With RPBE//r2SCAN+rVV10, we obtain for the reaction 1/2 O2(g) → O(surface) on Si₀.₅Ge₀.₅(100)-(2×1) precovered with 1 ML Cl (one per dimer atom), after adsorptive uptake of 19.6 O/nm² (1.23 nm² cell) (remark: r2SCAN+rVV10 missed its lab check on metals; a rebuilt layer, which a real surface needn't reach; one random arrangement of the alloy) a mean ΔE_rxn from zero up to this coverage of -3.31 eV and a mean ΔE_rxn from 13.1 nm⁻² up to this coverage of -3.31 eV. With DFT (PBEsol), we obtain for YIrGe (Pnma) (r2SCAN structure, axes b < a < c) a G/A (ballistic) across (111) of 0.291 ×10¹⁵ S/m². With DD-PBE0, we obtain for the F dopant at the O site of amorphous In-Ga-O with cation ratio In:Ga = 2:1 (at an O site originally bonded to Ga at 1.90 Å, In at 2.03 Å, In at 2.18 Å) (remark: a learned potential made the glass; not checked against measurements; one site in one model) an O vacancy filling energy relative to ½F₂ (q = 0 empty, q = +1 filled, EF at the CBM, negative if exothermic) of -4.24 eV and an O vacancy filling energy relative to ½F₂ (q = +2 empty, q = +1 filled, EF at the CBM, negative if exothermic) of -4.51 eV. With r2SCAN + Boltzmann transport with a constant mean free path, we obtain for monoclinic YCI (C2/m, monoclinic) (r2SCAN structure, axes b < a < c) (remark: this method missed its lab check; without dispersion, so weakly bound layers or chains may lie too far apart; so anisotropic that a polycrystal's value can lie far from the mean; numerically unsure, as it hardly conducts in one direction) a low-field ordinary Hall constant at 295 K, averaged over field directions (positive if hole-like) of 20.0 ×10⁻¹⁰ m³/C. Calculations on Al on C's site in C (Fd-3m) (charge 0, spin 1/2, about C3v symmetry, nucleus: C with 3 C at 1.50 to 1.52 Å and 1 Al at 1.77 Å, 2.92 Å from the atom with the most spin, mean of 3 alike) with HSE06 hybrid DFT yield an isotropic ¹³C hyperfine coupling constant of 3.40 MHz, a dipolar ¹³C hyperfine coupling constant T (A∥ = a_iso + 2T) of 4.62 MHz, a net spin within the atom's Voronoi cell of 0.032 electrons, a Ns↑ − Ns↓ in the atom's PAW sphere of 0.001 electrons and a PAW-sphere p spin population of the atom of 0.022 electrons. Calculations on an O atom (bonded to 1 In, 2 Ga and 1 Zn; to 1 In and 2 Ga without the defect; 3.95 Å from the defect) at an O vacancy holding one H (charge +1; as H on metal; the missing O was bonded to 1 In, 1 Ga and 1 Zn; nearest metals Ga at 1.7 Å, Zn at 1.9 Å, In at 2.9 Å, Zn at 3.5 Å and Ga at 3.5 Å) in a-InGaZnO (In:Ga:Zn = 1:2:1) with r2SCAN meta-GGA (remark: such values missed their lab check; a learned potential made the glass; includes a lasting rearrangement of the glass) yield a ¹⁷O C_Q of 4.17 MHz and an EFG tensor asymmetry of 0.67. With PBE0-D3(BJ), we obtain for gaseous AsMe2 a dipole moment μ of 1.13 D, an energy of the highest occupied molecular orbital of -5.79 eV, a calculated E_LUMO − E_HOMO of 3.56 eV, a zero-point energy (ZPE) of 190.6 kJ/mol, a S°(298 K) of 309 J/(mol K) and a harmonic ν̃ of the most intense IR band of 589 1/cm. Calculations on wurtzite AlN co-doped with Mg (16.7% of cation sites) and Ti (16.7% of cation sites) ((0001) film at +3% biaxial strain, one quasi-random Al32Mg8Ti8N48 cell) with r2SCAN+rVV10 yield a mean atomic charge of Al from Bader analysis of 2.49 e, a mean atomic charge of Mg from Bader analysis of 1.70 e, a mean atomic charge of Ti from Bader analysis of 2.05 e and a mean atomic charge of N from Bader analysis of -2.29 e.